With r2SCAN+D3(BJ), we obtain for cubic Kr (space group Fm3̄m, No. 225) a me* of 0.47 mₑ. As measured, Kr (solid, Fm-3m) has an electron mass of 0.5 m_e (from Wannier series of methyl iodide impurity, impurity absorption spectra).

With r2SCAN meta-GGA, we obtain for tetragonal Sc-In compound Sc₅In₃ (space group I4/mmm, No. 139) a calculated band gap of 0.00 eV.

Calculations on orthorhombic Ni-Al compound NiAl₃ (space group Pmmm, No. 47) ((001)-plane biaxial strain: +1.6%, cell clamped out of plane) with DFT (PBEsol) yield a calculated band gap of 0.00 eV. Experimentally, unstrained NiAl3 (Pnma) has a band gap of 0 eV (metallic, no gap).

Calculations on trigonal CaCd₂P₂ (calcium cadmium phosphide) (space group P3̄m1, No. 164) (ε_biax = -2% in the (0001) plane) with DFT (PBEsol) (remark: doubtful) yield an average electronic part of the relative permittivity of 11.90 and a n_avg (long-wavelength limit, mean over directions) of 3.449.

With rVV10, we obtain for tetragonal C₂HgN₂ (space group I4̄2d, No. 122) a me* of 1.23 mₑ.

With DFT (PBEsol), we obtain for TaNbMn (space group Imma) (spins alternating (100) planes) a magnetic moment of 0.00 μ_B/atom.

With DFT (PBEsol), we obtain for monoclinic Al₄AsBiPSb (space group Pm, No. 6) (remark: doubtful: the gap is so narrow that the bands may be inverted) a directional harmonic mean hole mass ⟨1/mh*⟩⁻¹ of 0.135 mₑ.

Calculations on monoclinic Pb₃SnTe₄ (lead tin telluride) (space group C2/m, No. 12) (ε_biax = -0.5% in the (001) plane) with DFT (PBEsol) (remark: doubtful) yield a me* of 0.12 mₑ.

Calculations on trigonal Rh-In compound Rh₂In₃ (space group P3̄m1, No. 164) with DFT (PBEsol) (remark: without LO-TO splitting) yield a maximum zone-center phonon frequency (no LO-TO splitting) of 200 cm-1.

With r2SCAN meta-GGA, we obtain for gamma-AlTi (space group P4/mmm, No. 123) (uniaxially strained by +2.25% along [110]) a DOS near EF (about ±0.2 eV) of 0.822 states/eV per atom, an average electron speed at the Fermi level of 3.982 10⁵ m/s, an E_strained − E_unstrained of 3.443 meV per atom and a stress along the uniaxial loading direction (positive for tension) of 3.277 GPa.

Calculations on CdF2 (space group Pnma) (+3% biaxial strain in the (010) plane) with GLLB-SC yield a me* of 0.45 mₑ. Experiment gives unstrained CdF2 (Fm-3m) an electron mass of 0.4 m_e.

With vdW-DF2, we obtain for zinc-blende NbN (space group F-43m) (at 1.5 GPa) a calculated band gap of 0.00 eV. Experiment gives NbN (δ, cubic, Fm-3m) at ambient pressure a band gap of 0 eV (a metal, no gap).

Calculations on TiNb2MoO6 (space group R3) with DFT (PBEsol) yield a V/N of 10.9 Å³/atom.

Calculations on Ba2CaRuSe6 (space group I4/m) with mBEEF yield a magnetic moment of 0.00 μ_B/atom.

With SevenNet-0+D3(BJ) (machine-learned potential), we obtain for orthorhombic LaSc₃O₆ (lanthanum scandium oxide) (space group Imm2, No. 44) ((010)-plane biaxial strain: +1%, cell clamped out of plane) an E_strained − E_unstrained of 3.187 meV per atom and a ⟨σ∥⟩ (tension positive) of 3.990 GPa.

With HSE06 hybrid DFT, we obtain for tetragonal Lu-Pd-Ni compound Lu₃PdNi₂ (space group P4/mmm, No. 123) (ε_biax = -1% in the (100) plane) a DOS near EF (about ±0.2 eV) of 0.463 states/eV per atom, an E_strained − E_unstrained of 2.195 meV per atom and a ⟨σ∥⟩ (tension positive) of -2.008 GPa.